Task: estimate the GGA-PBEsol result for a neutral H vacancy (VH) in monoclinic H₂MnAsO₅ (space group C2/c, monoclinic) (36-atom cell) (remark: not the ground state).
Answer: net spin moment of the cell 15 μB and largest spin moment on one atom 3.288 μB

Q: What does r²SCAN give for the double perovskite La₂ZnRhO₆ (010) surface (5.7 Å film)?
A: The ionization potential is 5.13 eV.